DFT results

* Tl2YPaSe4 in P2/m: r2SCAN+rVV10 volume 28.9 Å³/atom